DFT results

Si–Si oxidation by HO2⁻(aq) in silicon modeled as the Si(SiH3)2(OH)-SiH3 cluster, multistep oxidation in 1 M etchant with 3 extra explicit solvent waters | PBE0-D3(BJ)/SMD//B3LYP-D4 (remark: this method missed its lab check) | free energy of the pre-reaction complex with respect to the isolated reactants at 25 °C: -18.8 kJ/mol | relative Gibbs energy of TS1 (Si-O formation, 25 °C, separated reactants taken as zero): 23.0 kJ/mol | Gibbs energy of the addition intermediate at 25 °C measured from the isolated reactants: 7.2 kJ/mol | Gibbs energy at 25 °C of the second activated complex (formation of Si–O, scission of Si–Si and O–O, transfer of hydrogen) taking the separated reactants as zero: 8.9 kJ/mol | free energy of the product complex with respect to the isolated reactants at 25 °C: -507.5 kJ/mol
aq. HO2⁻ oxidation of Ge(OH)3-SnH3 (Ge-Sn bond, cluster model for GeSn), multistep oxidation in 1 M etchant with 3 extra explicit solvent waters | ωB97M-V/C-PCM//B3LYP-D4 (remark: this method missed its lab check) | free energy of the pre-reaction complex with respect to the isolated reactants at 25 °C: -3.9 kJ/mol | relative Gibbs energy of TS1 (Ge-O formation, 25 °C, separated reactants taken as zero): 7.4 kJ/mol | Gibbs energy of the addition intermediate at 25 °C measured from the isolated reactants: -12.2 kJ/mol | Gibbs energy of the second transition state relative to the separated reactants (Sn-O forms, Ge-Sn breaks, O-O breaks and 2 H transfers, 25 °C): 40.7 kJ/mol | free energy of the product complex with respect to the isolated reactants at 25 °C: -355.6 kJ/mol
aqueous cleavage of the Si-O bond of SiH2(OH)-OSiH3 (a cluster model of hydrogen silsesquioxane) by acid hydrolysis with H3O⁺, 3 added explicit waters, c(etchant) = 1 mol/L, along the associative path | r²SCAN-D4/SMD//B3LYP-D4 (remark: this method missed its lab check; probably too high, as the hydronium must stay beside the bond) | free energy of the pre-reaction complex with respect to the isolated reactants at 25 °C: 29.3 kJ/mol | Gibbs energy of the addition intermediate at 25 °C measured from the isolated reactants: 77.8 kJ/mol | free energy of the product complex with respect to the isolated reactants at 25 °C: 47.9 kJ/mol
Si–Ge bond cleavage in Si(GeH3)3-GeH3 (a cluster model of SiGe) by HF2⁻ in aqueous solution, 3 added explicit waters, c(etchant) = 1 mol/L, along the associative path | PBE0-D3(BJ)/SMD//B3LYP-D4 (remark: this method missed its lab check) | free energy of the pre-reaction complex with respect to the isolated reactants at 25 °C: 29.6 kJ/mol | first transition-state Gibbs energy referenced to infinitely separated reactants (silicon–fluorine bond formation and 2 hydrogen transfers, 25 °C): 78.7 kJ/mol | relative Gibbs energy of intermediate 1 (adduct, 25 °C, separated reactants = 0): 74.3 kJ/mol | G(TS2) − G(separated reactants) for the Si–Ge bond-breaking step at 25 °C: 112.9 kJ/mol | relative Gibbs energy ΔG of INT2 (bond cleaved, incoming group bound to the central atom, 25 °C, separated reactants as zero): 101.5 kJ/mol | free energy of the product complex with respect to the isolated reactants at 25 °C: 8.2 kJ/mol
In–N bond cleavage in In(OH)F(H2O)-NHIn(OH)2(H2O) (a cluster model of InN) by F⁻ in aqueous solution, 3 additional explicit water molecules, 1 M etchant, pathway in which the metal first binds the incoming group | PBE0-D3(BJ)/SMD//B3LYP-D4 (remark: this method missed its lab check; includes the metal's uptake of water; the metal may hold too few waters; forms with a further bridge, which can be much lower, were left out) | free energy of the pre-reaction complex with respect to the isolated reactants at 25 °C: -10.0 kJ/mol | relative Gibbs energy of TS1 (In-F formation, 25 °C, separated reactants taken as zero): 21.2 kJ/mol | G(intermediate) − G(separated reactants) at 25 °C (bond intact, new non-aqua ligand on the metal): -14.8 kJ/mol | G(TS2) − G(separated reactants) for the In–N bond-breaking step at 25 °C: 47.3 kJ/mol | free energy of the product complex with respect to the isolated reactants at 25 °C: -19.2 kJ/mol
breaking of the Si-O bond in a cluster model of SiO2, Si(OSiH3)(OH)2-OH, on reaction with H3PO4 in the aqueous phase, 3 added explicit waters, c(etchant) = 1 mol/L, along the associative path | PBE0-D3(BJ)/SMD//B3LYP-D4 (remark: this method missed its lab check) | free energy of the pre-reaction complex with respect to the isolated reactants at 25 °C: 9.9 kJ/mol | G(TS1) − G(separated reactants) for Si–O bond formation with H transfer at 25 °C: 48.4 kJ/mol | Gibbs energy of the addition intermediate at 25 °C measured from the isolated reactants: 49.4 kJ/mol | G(TS2) − G(separated reactants) for the Si–O bond-breaking step at 25 °C: 54.0 kJ/mol | free energy of the product complex with respect to the isolated reactants at 25 °C: 1.3 kJ/mol
aqueous reaction of water with the InN model cluster InCl2(H2O)-NH2 that breaks the In–N bond, microsolvated by 3 additional waters, hydrolysis in pure water | ωB97M-V/SMD//B3LYP-D4 (remark: this method missed its lab check; includes the metal's uptake of water; the metal may hold too few waters) | free energy of the pre-reaction complex with respect to the isolated reactants at 25 °C: -11.1 kJ/mol | transition-state Gibbs energy with respect to the separated reactants (In–N scission, 25 °C): 41.8 kJ/mol | free energy of the product complex with respect to the isolated reactants at 25 °C: 10.8 kJ/mol
Si–N bond cleavage in Si(NHSiH3)2F-NHSiH3 (a silicon nitride cluster model) by OH⁻ with N(CH3)4⁺ in aqueous solution, microsolvated by 3 additional H2O, c(preassociated etchant) = 1 mol/L, associative path | r²SCAN-D4/SMD//B3LYP-D4 (remark: this method missed its lab check) | free energy of the pre-reaction complex with respect to the isolated reactants at 25 °C: 15.7 kJ/mol | relative Gibbs energy of TS1 (Si-O formation, 25 °C, separated reactants taken as zero): 31.7 kJ/mol | relative Gibbs energy of intermediate 1 (adduct, 25 °C, separated reactants = 0): -17.8 kJ/mol | relative Gibbs energy of the adduct INT2 (25 °C, separated reactants as zero): 9.2 kJ/mol | relative Gibbs energy of TS3 (Si-N scission and H transfer, 25 °C, separated reactants = 0): 10.8 kJ/mol | free energy of the product complex with respect to the isolated reactants at 25 °C: -39.3 kJ/mol
P–F bond rupture in [PH(O)2-F]⁻ on reaction with OH⁻ under aqueous conditions, microsolvated by 3 additional H2O, c(etchant) = 1 mol/L, direct path without an adduct | ωB97M-V/SMD//B3LYP-D4 (remark: this method missed its lab check; continuum solvation is poor at so high a charge) | free energy of the pre-reaction complex with respect to the isolated reactants at 25 °C: 28.9 kJ/mol | Gibbs free energy of the transition state (P–O formation, P–F cleavage) relative to the separated reactants at 25 °C: 81.5 kJ/mol | free energy of the product complex with respect to the isolated reactants at 25 °C: -39.6 kJ/mol
silicon oxidation by aqueous HOCl in the cluster approximation (Si-Si bond of Si(SiH3)2(OH)-SiH3), one-step oxidation, [etchant] = 1 M, 3 extra explicit H2O | PBE0-D3(BJ)/SMD//B3LYP-D4 (remark: this method missed its lab check) | free energy of the pre-reaction complex with respect to the isolated reactants at 25 °C: 17.9 kJ/mol | Gibbs energy of the transition state relative to the separated reactants (2 Si-O bonds form, Si-Si breaks, O-Cl breaks and 2 H transfers, 25 °C): 66.7 kJ/mol | free energy of the product complex with respect to the isolated reactants at 25 °C: -418.1 kJ/mol
the aqueous cleavage of the Si-O bond of Si(OSiH3)F2-OSiH3 (a cluster model of SiO2) by water (helped by acetic acid), 3 further explicit waters, etchant at 1 mol/L, associative path | ωB97M-V/C-PCM//B3LYP-D4 (remark: this method missed its lab check) | free energy of the pre-reaction complex with respect to the isolated reactants at 25 °C: 37.2 kJ/mol | relative Gibbs energy of TS1 (Si-O formation, 25 °C, separated reactants taken as zero): 49.1 kJ/mol | relative Gibbs energy of intermediate 1 (adduct, 25 °C, separated reactants = 0): 31.7 kJ/mol | ΔG(TS2, 2 H transfers) vs. separated reactants at 25 °C: 57.1 kJ/mol | relative Gibbs energy of the adduct INT2 (25 °C, separated reactants as zero): 44.3 kJ/mol | Gibbs free energy of TS3 (H transfer) relative to the separated reactants at 25 °C: 56.5 kJ/mol
Si–N bond rupture upon H3PO4 attack on the silicon nitride model compound Si(NH2)3-N(SiH3)2 in aqueous media, 3 added explicit waters, c(etchant) = 1 mol/L, along the associative path | ωB97M-V/C-PCM//B3LYP-D4 (remark: this method missed its lab check) | free energy of the pre-reaction complex with respect to the isolated reactants at 25 °C: 11.6 kJ/mol | relative Gibbs energy of TS1 (Si-O formation, 25 °C, separated reactants taken as zero): 20.5 kJ/mol | relative Gibbs energy of intermediate 1 (adduct, 25 °C, separated reactants = 0): -18.5 kJ/mol | ΔG(TS2, 2 H transfers) vs. separated reactants at 25 °C: -0.9 kJ/mol | relative Gibbs energy of the adduct INT2 (25 °C, separated reactants as zero): -53.6 kJ/mol | Gibbs free energy of TS3 (2 H transfers) relative to the separated reactants at 25 °C: 0.7 kJ/mol
Si-Sn oxidation reaction of Si(OH)3-SnH3 (a molecular model of SiGeSn) with aqueous peroxyacetic acid, multistep oxidation in 1 M etchant with 3 extra explicit solvent waters | LC-ωPBE-D3(BJ)/SMD//B3LYP-D4 (remark: this method missed its lab check) | free energy of the pre-reaction complex with respect to the isolated reactants at 25 °C: 12.2 kJ/mol | relative Gibbs energy of TS1 (Si-O formation, 25 °C, separated reactants taken as zero): 66.9 kJ/mol | relative Gibbs energy of intermediate 1 (adduct, 25 °C, separated reactants = 0): 60.1 kJ/mol | relative Gibbs energy of TS2 (Si-Sn cleavage and H transfer, 25 °C, separated reactants = 0): 69.3 kJ/mol | relative Gibbs energy ΔG of INT2 (bond cleaved, incoming group bound to the central atom, 25 °C, separated reactants as zero): 56.9 kJ/mol | Gibbs energy of the third transition state relative to the separated reactants (Sn-O forms and O-O breaks, 25 °C): 84.6 kJ/mol
Si–H oxidation in Si(GeH3)(SiH3)2–H (SiGe model cluster) by HO2⁻(aq), multistep oxidation in 1 M etchant with 3 extra explicit solvent waters | r²SCAN-D4/SMD//B3LYP-D4 (remark: this method missed its lab check) | free energy of the pre-reaction complex with respect to the isolated reactants at 25 °C: 29.3 kJ/mol | relative Gibbs energy of TS1 (Si-O formation, 25 °C, separated reactants taken as zero): 34.5 kJ/mol | Gibbs energy of the addition intermediate at 25 °C measured from the isolated reactants: 16.6 kJ/mol | Gibbs free energy of TS2 (H–O bond formation, Si–H and O–O bond cleavage) relative to the separated reactants at 25 °C: 44.2 kJ/mol | free energy of the product complex with respect to the isolated reactants at 25 °C: -407.7 kJ/mol
the aqueous cleavage of the Al-O bond of Al(OH)2(H2O)-OSi(OH)3 (a cluster model of a silicate of Al) by H3PO4, 3 further explicit waters, etchant at 1 mol/L, a path on which the metal first binds the new group | ωB97M-V/C-PCM//B3LYP-D4 (remark: this method missed its lab check; includes the metal's uptake of water; the metal may hold too few waters; forms with a further bridge, which can be much lower, were left out) | free energy of the pre-reaction complex with respect to the isolated reactants at 25 °C: -11.1 kJ/mol | relative Gibbs energy of TS1 (Al-O formation, 25 °C, separated reactants taken as zero): 7.9 kJ/mol | relative Gibbs energy of intermediate 1 (bond intact, new group other than H2O on the metal center, 25 °C, separated reactants = 0): -6.3 kJ/mol | ΔG(TS2, 2 H transfers) vs. separated reactants at 25 °C: -1.9 kJ/mol | relative free energy of the bond-intact second intermediate bearing a new non-aqua ligand on the metal (25 °C, sum of isolated reactants set to zero): -49.1 kJ/mol | Gibbs free energy of TS3 (2 H transfers) relative to the separated reactants at 25 °C: 0.0 kJ/mol
Si–N bond rupture upon H3PO4 attack on the silicon nitride model compound Si(NH2)2F-NHSiH3 in aqueous media, no further explicit waters, etchant at 1 mol/L, associative path | PBE0-D3(BJ)/SMD//B3LYP-D4 (remark: this method missed its lab check) | free energy of the pre-reaction complex with respect to the isolated reactants at 25 °C: -15.4 kJ/mol | relative Gibbs energy of TS1 (Si-O formation, 25 °C, separated reactants taken as zero): -3.2 kJ/mol | relative Gibbs energy of intermediate 1 (adduct, 25 °C, separated reactants = 0): -48.4 kJ/mol | relative free energy of the second transition structure (H transfer) at 25 °C, with the sum of the isolated reactants set to zero: -37.1 kJ/mol | relative Gibbs energy of the adduct INT2 (25 °C, separated reactants as zero): -54.6 kJ/mol | G_rel of the 3rd TS (Si-N bond-breaking step, T = 25 °C, zero at isolated reactants): -20.7 kJ/mol
Hf–N bond scission in Hf(OH)3-NHHf(OH)3 (oxidized Hf nitride surface cluster) by aqueous HF in the presence of H3O⁺, microsolvated by 3 additional H2O, c(preassociated etchant) = 1 mol/L, entering ligand first adds to the metal center | r²SCAN-D4/SMD//B3LYP-D4 (remark: this method missed its lab check; includes the metal's uptake of water; the metal may hold too few waters; forms with a further bridge, which can be much lower, were left out) | free energy of the pre-reaction complex with respect to the isolated reactants at 25 °C: -181.9 kJ/mol | relative Gibbs energy of TS1 (Hf-F formation, 25 °C, separated reactants taken as zero): -151.3 kJ/mol | G(intermediate) − G(separated reactants) at 25 °C (bond intact, new non-aqua ligand on the metal): -232.2 kJ/mol | free energy of the product complex with respect to the isolated reactants at 25 °C: -297.4 kJ/mol
Ga–O bond cleavage in Ga(OH)F(H2O)-OGa(OH)2(H2O) (a cluster model of Ga2O3) by HF2⁻ in aqueous solution, 3 additional explicit water molecules, 1 M etchant, pathway in which the metal first binds the incoming group | r²SCAN-D4/SMD//B3LYP-D4 (remark: this method missed its lab check; includes the metal's uptake of water; the metal may hold too few waters; forms with a further bridge, which can be much lower, were left out) | free energy of the pre-reaction complex with respect to the isolated reactants at 25 °C: -23.3 kJ/mol | relative Gibbs energy of TS1 (Ga-F formation, 25 °C, separated reactants taken as zero): -2.5 kJ/mol | relative Gibbs energy of intermediate 1 (bond intact, new group other than H2O on the metal center, 25 °C, separated reactants = 0): -51.3 kJ/mol | ΔG(separated reactants → transition state 2) for forming the Ga–F bond at 25 °C: -24.8 kJ/mol | relative free energy of the bond-intact second intermediate bearing a new non-aqua ligand on the metal (25 °C, sum of isolated reactants set to zero): -66.2 kJ/mol | G_rel of the 3rd TS (Ga-O bond-breaking step, T = 25 °C, zero at isolated reactants): -34.0 kJ/mol
the aqueous oxidation of the Ge-H bond of GeH(SiH3)(OH)-H (a cluster model of SiGe) by HO2⁻, 3 further explicit waters, etchant at 1 mol/L, multistep oxidation | ωB97M-V/C-PCM//B3LYP-D4 (remark: this method missed its lab check) | free energy of the pre-reaction complex with respect to the isolated reactants at 25 °C: 4.8 kJ/mol | Gibbs energy of the addition intermediate at 25 °C measured from the isolated reactants: 8.2 kJ/mol | free energy of the product complex with respect to the isolated reactants at 25 °C: -365.7 kJ/mol
Y–O bond cleavage in YF2(H2O)-OY(OH)2(H2O) (a cluster model of Y2O3) by HF2⁻ in aqueous solution, 3 additional explicit water molecules, 1 M etchant, pathway in which the metal first binds the incoming group | PBE0-D3(BJ)/SMD//B3LYP-D4 (remark: this method missed its lab check; includes the metal's uptake of water; the metal may hold too few waters; forms with a further bridge, which can be much lower, were left out) | free energy of the pre-reaction complex with respect to the isolated reactants at 25 °C: -75.0 kJ/mol | relative Gibbs energy of TS1 (Y-F formation, 25 °C, separated reactants taken as zero): -46.7 kJ/mol | relative Gibbs energy of intermediate 1 (bond intact, new group other than H2O on the metal center, 25 °C, separated reactants = 0): -101.1 kJ/mol | ΔG(separated reactants → transition state 2) for forming the Y–F bond at 25 °C: -70.2 kJ/mol | relative free energy of the bond-intact second intermediate bearing a new non-aqua ligand on the metal (25 °C, sum of isolated reactants set to zero): -112.4 kJ/mol | free energy of the product complex with respect to the isolated reactants at 25 °C: -82.7 kJ/mol
Si–H bond cleavage by aqueous HF in Si(OSiH3)(SiH3)2-H (a cluster model of the native oxide on Si), 3 added explicit waters, c(etchant) = 1 mol/L, along the associative path | ωB97M-V/C-PCM//B3LYP-D4 (remark: this method missed its lab check) | free energy of the pre-reaction complex with respect to the isolated reactants at 25 °C: 35.8 kJ/mol | first transition-state Gibbs energy referenced to infinitely separated reactants (silicon–fluorine bond formation and 2 hydrogen transfers, 25 °C): 62.4 kJ/mol | Gibbs energy of the addition intermediate at 25 °C measured from the isolated reactants: 55.8 kJ/mol | Gibbs free energy ΔG at 25 °C of the second transition state, in which the Si–H bond breaks and hydrogen is transferred, referenced to infinitely separated reactants: 81.7 kJ/mol | free energy of the product complex with respect to the isolated reactants at 25 °C: -58.5 kJ/mol
aqueous Si-N bond scission in Si(NHSiH3)3-NH2 (a cluster representing silicon nitride) by H3PO4 in the presence of H3O⁺, microsolvated by 3 additional H2O, c(preassociated etchant) = 1 mol/L, associative path | ωB97M-V/SMD//B3LYP-D4 (remark: this method missed its lab check) | free energy of the pre-reaction complex with respect to the isolated reactants at 25 °C: -8.9 kJ/mol | relative Gibbs energy of intermediate 1 (adduct, 25 °C, separated reactants = 0): -20.9 kJ/mol | relative free energy of the second transition structure (H transfer) at 25 °C, with the sum of the isolated reactants set to zero: -20.8 kJ/mol | relative Gibbs energy of the adduct INT2 (25 °C, separated reactants as zero): -51.7 kJ/mol | G_rel of the 3rd TS (Si-N bond-breaking step, T = 25 °C, zero at isolated reactants): -35.5 kJ/mol | free energy of the product complex with respect to the isolated reactants at 25 °C: -94.1 kJ/mol
aqueous cleavage of the Si-O bond of Si(OH)2-O in the ring Si(OH)2O(SiH2O) (a cluster model of strained SiO2) by F⁻, 3 added explicit waters, c(etchant) = 1 mol/L, along the associative path | ωB97M-V/SMD//B3LYP-D4 (remark: this method missed its lab check) | free energy of the pre-reaction complex with respect to the isolated reactants at 25 °C: 8.7 kJ/mol | relative Gibbs energy of TS1 (Si-F formation, 25 °C, separated reactants taken as zero): 23.4 kJ/mol | Gibbs energy of the addition intermediate at 25 °C measured from the isolated reactants: -30.0 kJ/mol | G(TS2) − G(separated reactants) for the Si–O bond-breaking step at 25 °C: -28.3 kJ/mol | free energy of the product complex with respect to the isolated reactants at 25 °C: -72.7 kJ/mol
splitting of In(OH)2(H2O)-OIn(OH)2(H2O) (model cluster for In2O3) at its In–O bond by the HF2⁻ anion together with the NH4⁺ cation in aqueous medium, microsolvated by 3 additional H2O, c(preassociated etchant) = 1 mol/L, entering ligand first adds to the metal center | LC-ωPBE-D3(BJ)/SMD//B3LYP-D4 (remark: this method missed its lab check; includes the metal's uptake of water; the metal may hold too few waters; forms with a further bridge, which can be much lower, were left out) | free energy of the pre-reaction complex with respect to the isolated reactants at 25 °C: -57.3 kJ/mol | relative Gibbs energy of TS1 (In-F formation, 25 °C, separated reactants taken as zero): -47.4 kJ/mol | G(intermediate) − G(separated reactants) at 25 °C (bond intact, new non-aqua ligand on the metal): -69.9 kJ/mol | free energy of the product complex with respect to the isolated reactants at 25 °C: -30.1 kJ/mol